First-principles data

| crystal | case | method | remark | result |
|---|---|---|---|---|
| isolated neutral As–Tl atom pair | lowest electronic state found, classical scattering by the repulsive part of the potential, by centre-of-mass energy | scalar-relativistic MP2 | not checked against measurements | transport cross section at 100 eV 4.90 Å²; transport cross section at 300 eV 3.22 Å² |
| isolated neutral Cr–Ta atom pair | lowest electronic state found, classical scattering by the repulsive part of the potential, by centre-of-mass energy | scalar-relativistic PBE0 | not checked against measurements | transport cross section at 100 eV 3.79 Å²; transport cross section at 300 eV 2.53 Å²; transport cross section at 1000 eV 1.49 Å²; transport cross section at 3000 eV 0.816 Å² |
| an isolated pair of neutral Sc and Pb atoms | lowest electronic state found, classical scattering by the repulsive part of the potential, by centre-of-mass energy | scalar-relativistic ωB97M-V | not checked against measurements | transport cross section at 100 eV 5.02 Å²; transport cross section at 300 eV 3.04 Å²; transport cross section at 1000 eV 1.63 Å²; transport cross section at 3000 eV 0.856 Å² |
| an isolated pair of neutral C and Xe atoms | lowest electronic state found, classical scattering by the repulsive part of the potential, by centre-of-mass energy | scalar-relativistic CCSD(T) | not checked against measurements | transport cross section at 100 eV 3.20 Å²; transport cross section at 300 eV 1.77 Å²; transport cross section at 1000 eV 0.815 Å²; transport cross section at 3000 eV 0.349 Å² |
| isolated neutral Pd–Bi atom pair | lowest electronic state found, classical scattering by the repulsive part of the potential, by centre-of-mass energy | scalar-relativistic CCSD(T) | not checked against measurements | transport cross section at 100 eV 5.78 Å²; transport cross section at 300 eV 3.84 Å² |
| isolated neutral P–Ca atom pair | lowest electronic state found, classical scattering by the repulsive part of the potential, by centre-of-mass energy | scalar-relativistic ωB97M-V | not checked against measurements | transport cross section at 100 eV 3.36 Å²; transport cross section at 300 eV 1.92 Å²; transport cross section at 1000 eV 0.830 Å²; transport cross section at 3000 eV 0.361 Å² |
| isolated neutral Na–Ti atom pair | lowest electronic state found, classical scattering by the repulsive part of the potential, by centre-of-mass energy | scalar-relativistic PBE0 | not checked against measurements | transport cross section at 100 eV 2.88 Å²; transport cross section at 300 eV 1.49 Å²; transport cross section at 1000 eV 0.689 Å²; transport cross section at 3000 eV 0.299 Å² |
| an isolated pair of neutral Al and Ar atoms | lowest electronic state found, classical scattering by the repulsive part of the potential, by centre-of-mass energy | scalar-relativistic LDA | not checked against measurements | transport cross section at 100 eV 3.24 Å²; transport cross section at 300 eV 1.65 Å²; transport cross section at 1000 eV 0.732 Å²; transport cross section at 3000 eV 0.304 Å² |
| an isolated pair of neutral Co and Y atoms | lowest electronic state found, classical scattering by the repulsive part of the potential, by centre-of-mass energy | scalar-relativistic LDA | not checked against measurements | transport cross section at 100 eV 3.51 Å²; transport cross section at 300 eV 2.31 Å²; transport cross section at 1000 eV 1.34 Å²; transport cross section at 3000 eV 0.698 Å² |
| isolated neutral Zn–Nb atom pair | lowest electronic state found, classical scattering by the repulsive part of the potential, by centre-of-mass energy | scalar-relativistic LDA | not checked against measurements | transport cross section at 100 eV 4.06 Å²; transport cross section at 300 eV 2.52 Å²; transport cross section at 1000 eV 1.40 Å²; transport cross section at 3000 eV 0.753 Å² |
| an isolated pair of neutral Mo and Bi atoms | lowest electronic state found, classical scattering by the repulsive part of the potential, by centre-of-mass energy | scalar-relativistic PBE0 | not checked against measurements | transport cross section at 100 eV 5.91 Å²; transport cross section at 300 eV 3.74 Å²; transport cross section at 1000 eV 2.12 Å²; transport cross section at 3000 eV 1.18 Å² |
| isolated neutral P–Kr atom pair | lowest electronic state found, classical scattering by the repulsive part of the potential, by centre-of-mass energy | scalar-relativistic LDA | not checked against measurements | transport cross section at 100 eV 3.90 Å²; transport cross section at 300 eV 2.22 Å²; transport cross section at 1000 eV 1.07 Å²; transport cross section at 3000 eV 0.500 Å² |
| isolated neutral He–Ba atom pair | lowest electronic state found, classical scattering by the repulsive part of the potential, by centre-of-mass energy | scalar-relativistic Hartree-Fock | not checked against measurements | transport cross section at 100 eV 2.08 Å²; transport cross section at 300 eV 1.02 Å²; transport cross section at 1000 eV 0.396 Å²; transport cross section at 3000 eV 0.148 Å² |
| an isolated pair of neutral As and Re atoms | lowest electronic state found, classical scattering by the repulsive part of the potential, by centre-of-mass energy | scalar-relativistic LDA | not checked against measurements | transport cross section at 100 eV 4.64 Å²; transport cross section at 300 eV 3.00 Å²; transport cross section at 1000 eV 1.70 Å²; transport cross section at 3000 eV 0.957 Å² |
| isolated neutral Nb–Rh atom pair | lowest electronic state found, classical scattering by the repulsive part of the potential, by centre-of-mass energy | scalar-relativistic LDA | not checked against measurements | transport cross section at 100 eV 4.37 Å²; transport cross section at 300 eV 2.97 Å²; transport cross section at 1000 eV 1.76 Å²; transport cross section at 3000 eV 0.939 Å² |
| isolated neutral He–Mg atom pair | lowest electronic state found, classical scattering by the repulsive part of the potential, by centre-of-mass energy | scalar-relativistic Hartree-Fock | not checked against measurements | transport cross section at 100 eV 1.09 Å²; transport cross section at 300 eV 0.409 Å²; transport cross section at 1000 eV 0.122 Å²; transport cross section at 3000 eV 0.0347 Å² |